First-principles data

| formula | symmetry | case | theory | remark | result |
|---|---|---|---|---|---|
| Al2NbW5 | Cmmm | - | r2SCAN meta-GGA | - | Debye temperature from elastic constants 336.3 K |
| CoRh4 | No. 87 | - | r2SCAN meta-GGA | - | magnetic moment 0.71 Bohr magnetons per atom |
| InAlPBi | No. 156 | - | GGA-PBEsol | without LO-TO splitting | highest phonon wavenumber at q = 0 (without LO–TO splitting) 330 cm-1 |
| Cs3SO4H | P-43m | - | r2SCAN meta-GGA | - | bulk modulus B0 22 GPa |
| YTi2Co3 | No. 123 | - | MS2 | doubtful: it includes the strain energy of another functional's geometry | ΔEf -0.30 eV/atom |
| vacancy-ordered double perovskite rubidium hexabromopalladate | No. 225 | - | HSE12 | - | computed smallest valence-to-conduction band gap at the same k-point 1.586 eV |
| ZrCr2Se8 | P-3m1 | - | PBEsol+DMFT | - | maximum dynamically screened moment of a d shell in the paramagnetic state 0.164 μ_B; largest equal-time local magnetic moment of any d shell 1.945 μ_B; QP mass enhancement 1.129 |
| Ta2Nb7 | No. 12 | - | PET-OMAD-S (machine-learned potential) | without LO-TO splitting | highest phonon wavenumber at q = 0 (without LO–TO splitting) 184 cm-1 |
| Y3NiZn2Al3 | No. 189 | - | r2SCAN meta-GGA | - | a-axis lattice constant 6.989 Å; c lattice constant 4.145 Å; crystallographic density Dx 5.087 g/cm³; mean distance to the closest neighbouring atom 2.717 Å |
| Ir3Co | Imm2 | spins up-up-down | r2SCAN meta-GGA | - | computed electronic band gap 0.00 eV |
| TiScBr6 | No. 148 | - | GGA-PBEsol | - | density of electronic states g(E) within roughly 0.2 eV on either side of the Fermi level 0.693 states/eV per atom; near-EF spin polarization 99.97 %; VRH shear modulus G 21.17 GPa; aggregate Young's modulus Y (VRH) 49.88 GPa; elastic modulus C11 47.68 GPa; elastic modulus C12 4.92 GPa |
| MgZnSn2O6 | No. 146 | - | revTPSS | doubtful: it includes the strain energy of another functional's geometry | ΔEf -1.92 eV/atom |
| Ta4Cr3C7 | No. 146 | FM configuration | rMS-RPBEl | - | magnetic moment 0.46 Bohr magnetons per atom |
| AgCu3Ga3 | No. 107 | - | MS1 | - | density of electronic states g(E) within roughly 0.2 eV on either side of the Fermi level 0.275 states/eV per atom |
| Ti2Fe3Al | No. 123 | - | WC | - | density of electronic states g(E) within roughly 0.2 eV on either side of the Fermi level 0.952 states/eV per atom |
| C46H44N6S2 | P-1 | - | rVV10 | doubtful | hole eff. mass (directional harmonic avg.) 0.831 mₑ |
| Ga2PAs | No. 123 | in the unit cell of In2PAs | r2SCAN meta-GGA | doubtful | density of electronic states g(E) within roughly 0.2 eV on either side of the Fermi level 0.603 states/eV per atom |
| GaSiGe2C3N | No. 6 | - | r2SCAN meta-GGA | - | computed electronic band gap 2.50 eV |
| Hf3PtSe8 | No. 1 | ordered, space group P1 | HSE06+D3(BJ) | doubtful: a label or description may not fit the structure that was computed | computed electronic band gap 0.83 eV |
| TaMoN2 | No. 187 | - | HSE06 hybrid DFT | - | computed electronic band gap 0.00 eV |
| Ca3Fe2O5Br2 | No. 139 | in the unit cell of Ca3Fe2O5Cl2 | WC | - | density of electronic states g(E) within roughly 0.4 eV on either side of the Fermi level 0.327 states/eV per atom; near-EF spin polarization -21.95 %; highest spin magnetic moment among all atomic sites 3.247 μ_B |
| Al2TaNbO8 | No. 8 | - | revTPSS | doubtful: it includes the strain energy of another functional's geometry | ΔEf -2.88 eV/atom |
| Zr4NiPt3Ge4 | Pm | - | PET-OMat-S (machine-learned potential) | - | bulk modulus B0 160 GPa |
| La2CdZnP2O2 | No. 115 | - | BEEF-vdW | without LO-TO splitting | highest phonon wavenumber at q = 0 (without LO–TO splitting) 418 cm-1 |
| YScRh2Te2 | No. 115 | - | HSE06 hybrid DFT | - | computed electronic band gap 0.92 eV |
| Ga2Ti2O7 | No. 12 | - | SCAN+rVV10 | - | cell volume per atom 11.9 A^3/atom |
| ScTiCu4Ga2 | No. 123 | - | MACE-MPA-0 (machine-learned potential) | - | cell volume per atom 14.5 A^3/atom |
| W4NiGaS8 | No. 216 | - | r2SCAN meta-GGA | without LO-TO splitting | highest phonon wavenumber at q = 0 (without LO–TO splitting) 574 cm-1 |
| Ru2FeAl | No. 225 | - | DFT-LDA | not the ground state | cell volume per atom 12.5 A^3/atom |
| Rb2LiScH6 | Fm-3m | - | r2SCAN meta-GGA | - | bulk modulus B0 24 GPa |
| hexachlorobenzene (C6Cl6) | No. 14 | - | r2SCAN+D3(BJ) | - | cell volume per atom 18.3 A^3/atom |
| GaAl2BN4 | No. 44 | - | HSE06 hybrid DFT | - | computed smallest valence-to-conduction band gap at the same k-point 4.058 eV |